{"compound": "H-covered Si(001)-2×1, strained by +3.0% in its plane", "system": "reaction SiH4(g) + H* → SiH3* + H2(g) (exchange with a surface group; the molecule's Si atom gives one of its own H atoms to the leaving group, and takes the surface's) at a surface Si atom, 2.51 nm² cell", "method": "rev-vdW-DF2//r2SCAN+rVV10", "remark": "not checked against measurements", "adsorption energy before reaction, E(adsorbed) − E(separated) [eV]": -0.22, "reaction energy ΔE, separated reactants → separated products [eV]": -0.21, "reaction energy excluding product desorption (separated reactants to adsorbed products) [eV]": -0.23, "desorption energy of the gaseous product [eV]": 0.02}
{"compound": "alpha-cristobalite SiO2 (101) surface, single silanol coverage 4.9 /nm²", "system": "reaction O-SiH2(NEt2)* + N2O → O-SiH(NEt2)(OH)* + N2 (oxidant's insertion; following O-H* + SiH2(NEt2)2 → O-SiH2(NEt2)* + HNEt2; the grafted Si is bonded to one O of the surface), 1.63 nm² cell", "method": "RPBE//r2SCAN+rVV10", "remark": "not checked against measurements", "adsorption energy before reaction, E(adsorbed) − E(separated) [eV]": 0.18, "reaction energy ΔE, separated reactants → separated products [eV]": -3.60, "energy of reaction from isolated reactants to isolated products, at the best site identified [eV]": -3.67, "reaction energy excluding product desorption (separated reactants to adsorbed products) [eV]": -3.56, "desorption energy of the gaseous product [eV]": -0.03}